Formula & Symmetry & System & Theory & Result \\
\hline
Ca8IrPt2 & #8 & Ir-193 Moessbauer spectrometry & r2SCAN & Ir quadrupole splitting -1.14 mm/s; principal component of the electric field gradient at the iridium site -6.44 ×10²¹ V/m²; EFG asymmetry (Ir) 0.97 \\
La3AuGa3 & #12 & Au-197 Moessbauer spectrometry & r2SCAN & Au quadrupole splitting 3.46 mm/s; principal component of the electric field gradient at the gold site 32.1 ×10²¹ V/m²; EFG asymmetry (Au) 0.29 \\
Sc4AuInC2 & #187 & Au-197 Moessbauer spectrometry & r2SCAN & Au quadrupole splitting 0.59 mm/s; principal component of the electric field gradient at the gold site 5.55 ×10²¹ V/m²; EFG asymmetry (Au) 0.00 \\
Ba8SrAu6 & R-3 & 197Au Mössbauer spectrum & r2SCAN+rVV10 & Au quadrupole splitting -0.50 mm/s; principal component of the electric field gradient at the gold site -4.68 ×10²¹ V/m²; EFG asymmetry (Au) 0.16 \\
YAuZn2Al & #44 & Au-197 Moessbauer spectrometry & r2SCAN & Au quadrupole splitting -0.71 mm/s; principal component of the electric field gradient at the gold site -6.21 ×10²¹ V/m²; EFG asymmetry (Au) 0.73 \\
Y3AuZn3 & #44 & Au-197 Moessbauer spectrometry & r2SCAN & Au quadrupole splitting 4.02 mm/s; principal component of the electric field gradient at the gold site 37.1 ×10²¹ V/m²; EFG asymmetry (Au) 0.35 \\
Mg3Rh2IrIn3 & #189 & Ir-193 Moessbauer spectrometry & r2SCAN & Ir quadrupole splitting -0.41 mm/s; principal component of the electric field gradient at the iridium site -2.67 ×10²¹ V/m²; EFG asymmetry (Ir) 0.00 \\
Zr3Au2Al7 & #166 & Au-197 Moessbauer spectrometry & r2SCAN & Au quadrupole splitting -1.05 mm/s; principal component of the electric field gradient at the gold site -9.93 ×10²¹ V/m²; EFG asymmetry (Au) 0.00 \\
IrCu2Zn6 & #164 & Ir-193 Moessbauer spectrometry & r2SCAN & Ir quadrupole splitting -1.54 mm/s; principal component of the electric field gradient at the iridium site -9.98 ×10²¹ V/m²; EFG asymmetry (Ir) 0.00 \\
Ti2Fe2RhIrAl2 & #115 & Ir-193 Moessbauer spectrometry & r2SCAN & Ir quadrupole splitting -0.12 mm/s; principal component of the electric field gradient at the iridium site -0.80 ×10²¹ V/m²; EFG asymmetry (Ir) 0.00 \\
Y2Au4Ga5 & #69 & Au-197 Moessbauer spectrometry & r2SCAN & Au quadrupole splitting -0.91 mm/s; principal component of the electric field gradient at the gold site -8.23 ×10²¹ V/m²; EFG asymmetry (Au) 0.54 \\
SrNpIrO6 & P-31c & 193Ir Mössbauer spectrum & r2SCAN & Ir quadrupole splitting -4.14 mm/s; principal component of the electric field gradient at the iridium site -26.8 ×10²¹ V/m²; EFG asymmetry (Ir) 0.16 \\
Li4PtIrO6 & #5 & Ir-193 Moessbauer spectrometry & r2SCAN & Ir quadrupole splitting -4.87 mm/s; principal component of the electric field gradient at the iridium site -31.6 ×10²¹ V/m²; EFG asymmetry (Ir) 0.01 \\
BaAu2Te2 & #141 & Au-197 Moessbauer spectrometry & r2SCAN+rVV10 & Au quadrupole splitting -4.61 mm/s; principal component of the electric field gradient at the gold site -43.3 ×10²¹ V/m²; EFG asymmetry (Au) 0.14 \\
AuSn3Se2 & #139 & Au-197 Moessbauer spectrometry & r2SCAN+rVV10 & Au quadrupole splitting -0.66 mm/s; principal component of the electric field gradient at the gold site -6.20 ×10²¹ V/m²; EFG asymmetry (Au) 0.00 \\
RbAuH & #65 & Au-197 Moessbauer spectrometry & r2SCAN+rVV10 & Au quadrupole splitting -9.80 mm/s; principal component of the electric field gradient at the gold site -92.2 ×10²¹ V/m²; EFG asymmetry (Au) 0.11 \\
Ca2AuGa3Al4 & P-4m2 & 197Au Mössbauer spectrum & r2SCAN & Au quadrupole splitting -1.98 mm/s; principal component of the electric field gradient at the gold site -18.6 ×10²¹ V/m²; EFG asymmetry (Au) 0.00 \\
Ba3LaAu2Ga6 & #191 & Au-197 Moessbauer spectrometry & r2SCAN & Au quadrupole splitting 4.99 mm/s; principal component of the electric field gradient at the gold site 47.1 ×10²¹ V/m²; EFG asymmetry (Au) 0.00 \\
BaSr4Au2O8 & #139 & Au-197 Moessbauer spectrometry & r2SCAN & Au quadrupole splitting 1.90 mm/s; principal component of the electric field gradient at the gold site 17.9 ×10²¹ V/m²; EFG asymmetry (Au) 0.00 \\
Sr3Ir2H12 & #164 & Ir-193 Moessbauer spectrometry & r2SCAN & Ir quadrupole splitting 0.01 mm/s; principal component of the electric field gradient at the iridium site 0.058 ×10²¹ V/m²; EFG asymmetry (Ir) 0.00 \\
RbAcAu2Sb2 & #164 & Au-197 Moessbauer spectrometry & r2SCAN+rVV10 & Au quadrupole splitting 4.25 mm/s; principal component of the electric field gradient at the gold site 40.0 ×10²¹ V/m²; EFG asymmetry (Au) 0.00 \\
Na3AuCl6 & #14 & Au-197 Moessbauer spectrometry & r2SCAN+rVV10 & Au quadrupole splitting 0.44 mm/s; principal component of the electric field gradient at the gold site 3.77 ×10²¹ V/m²; EFG asymmetry (Au) 0.80 \\
Mg2Au2Al3 & C2/m & 197Au Mössbauer spectrum & r2SCAN & Au quadrupole splitting -1.14 mm/s; principal component of the electric field gradient at the gold site -10.7 ×10²¹ V/m²; EFG asymmetry (Au) 0.17 \\
TaPd4Au4 & #139 & Au-197 Moessbauer spectrometry & r2SCAN & Au quadrupole splitting 0.77 mm/s; principal component of the electric field gradient at the gold site 7.08 ×10²¹ V/m²; EFG asymmetry (Au) 0.36 \\
Rh2IrAl & #139 & Ir-193 Moessbauer spectrometry & r2SCAN & Ir quadrupole splitting -0.33 mm/s; principal component of the electric field gradient at the iridium site -2.16 ×10²¹ V/m²; EFG asymmetry (Ir) 0.00 \\
LaIr2Ga3 & Cmcm & 193Ir Mössbauer spectrum & r2SCAN & Ir quadrupole splitting -2.60 mm/s; principal component of the electric field gradient at the iridium site -16.1 ×10²¹ V/m²; EFG asymmetry (Ir) 0.53 \\
Au4InSn12 & Im-3 & 197Au Mössbauer spectrum & r2SCAN & Au quadrupole splitting 0.88 mm/s; principal component of the electric field gradient at the gold site 8.27 ×10²¹ V/m²; EFG asymmetry (Au) 0.00 \\
Cu2AuBr8 & C2/m & 197Au Mössbauer spectrum & r2SCAN+rVV10 & Au quadrupole splitting -0.65 mm/s; principal component of the electric field gradient at the gold site -6.10 ×10²¹ V/m²; EFG asymmetry (Au) 0.02 \\
CrNi5Ir2 & #55 & Ir-193 Moessbauer spectrometry & r2SCAN & Ir quadrupole splitting -0.89 mm/s; principal component of the electric field gradient at the iridium site -5.13 ×10²¹ V/m²; EFG asymmetry (Ir) 0.88 \\
Hf6IrN & P-1 & 193Ir Mössbauer spectrum & r2SCAN & Ir quadrupole splitting 3.51 mm/s; principal component of the electric field gradient at the iridium site 22.4 ×10²¹ V/m²; EFG asymmetry (Ir) 0.31 \\
pyrochlore La2Ir2O7 & - & Ir-193 Moessbauer spectrometry & r2SCAN & Ir quadrupole splitting -1.87 mm/s; principal component of the electric field gradient at the iridium site -12.1 ×10²¹ V/m²; EFG asymmetry (Ir) 0.11 \\
Ca2AuZnN & #11 & Au-197 Moessbauer spectrometry & r2SCAN & Au quadrupole splitting 3.12 mm/s; principal component of the electric field gradient at the gold site 28.9 ×10²¹ V/m²; EFG asymmetry (Au) 0.30 \\